Computed values

α-cristobalite SiO2(101) with 4.9 single silanols per nm², reaction O-Zr(NMe2)3* + NH2 → O-Zr(NMe2)2(NMeCH2)* + NH3 (hydrogen abstraction by a radical; following O-H* + Zr(NMe2)4 → O-Zr(NMe2)3* + HNMe2; the grafted Zr is bonded to one O and one OH of the surface), 1.63 nm² cell / rev-vdW-DF2//r2SCAN+rVV10 (remark: not checked against measurements; a lower path may exist; depends on whether the radical takes a hydrogen bond; the starting surface has a lower form) / activation energy from the adsorbed state: -0.06 eV / apparent activation energy (TS relative to the separated reactants): -0.27 eV / reverse activation energy from the adsorbed products: 0.99 eV / overall kinetic barrier for reaction and desorption (largest cumulative climb between any state and a later one): 0.13 eV
CF3COOH adsorbed on the clean m-HfO2(-111) surface, coverage 0.76 per nm², reacted: split into C2O2F3 (on Hf) and H (on O), 1 O-H bond opened / ωB97M-V//r2SCAN+rVV10 (remark: not checked against measurements; other products may be lower) / reactive adsorption energy from the gas (negative if exothermic): -3.21 eV
amorphous indium gallium oxide with an atomic In:Ga ratio of 2:1, O atom (bonded to 3 In and 1 Ga at 1.89 to 2.40 Å), quenched, defect-free, sample ID 8 / r2SCAN with semicore states (remark: such values missed their lab check; a learned potential made the glass) / nuclear quadrupole coupling constant C_Q of ¹⁷O: 1.54 MHz
β-Ga2O3 (space group C2/m) doped with 9.5×10²⁰ cm⁻³ Ta substituting for 2.5% of the Ga, neutral dopants periodically arranged on C_s sites with 6-fold oxygen coordination, undoped lattice constants from r2SCAN, SOC omitted / LAK on r2SCAN geometries (remark: not checked against measurements) / electron–dopant scattering potential (rms matrix element × cell volume) for states 0.67 Å⁻¹ apart and 1.19 eV from the band edge: 15 eV Å³
complex of one oxygen vacancy and 2 fluorine atoms near the a-La2O3/a-SiO2 interface, at a depth of 1.8 Å in amorphous La2O3 from interface 1 / HISS (remark: one site in one model; the defect moves or rebonds away from this site; a lower structure may be missing; includes a wider rearrangement of the stack; not checked against measurements) / total detachment energy of 2 F to free atoms at unchanged charge state +2: 8.86 eV / −ΔE for the capture of 2 free F atoms, E_F at the VBM of a-La2O3: 8.86 eV / passivation energy gain relative to 2 free F atoms (positive = bound), for a midgap Fermi level in a-La2O3: 10.00 eV
the gas-phase ligand exchange HfF4 + GeH4 → HfHF3 + GeH3F / ωB97X-D3(BJ) / r(Hf–H) for the bond formed in the first product: 1.85 Å / Mayer bond index for the Hf-H bond formed in the first product: 0.97 / Hirshfeld stockholder charge on the first product's hafnium atom: 0.96 e / new Ge–F bond length in the second product: 1.75 Å / Ge–F Mayer bond order in the second product (new bond): 0.92 / q_Hirshfeld(Ge) in product 2: 0.41 e
4-cation-layer (10-10) free-standing slab of La2O3 in the hexagonal P-3m1 phase, hkl for a 3.9 × 3.9 × 6.1 Å cell, 2×1 in-plane cell, +2 HF per face per 48 Å² / r2SCAN on r2SCAN+rVV10 geometries (remark: not checked against measurements; the bare film is only metastable) / energy of adsorption on the initially bare film, per HF (negative when energetically favoured): -2.966 eV
c-BN, vanadium substitutional on B, charge +1, spin 1/2, about D2d symmetry, nucleus: B with 4 N at 1.55 to 1.57 Å, 4.44 Å from the atom with the most spin, mean of 8 alike / HSE06 hybrid DFT (remark: in a test radical the isotropic part was over 25% off the all-electron value) / boron-11 hyperfine tensor eigenvalue closest to zero: 0.02 MHz / intermediate-magnitude principal value of the ¹¹B hyperfine tensor: -0.05 MHz / largest-magnitude principal value of A(¹¹B): 0.82 MHz / part of the ¹¹B hyperfine constant a_iso due to core-electron spin polarization: 0.00 MHz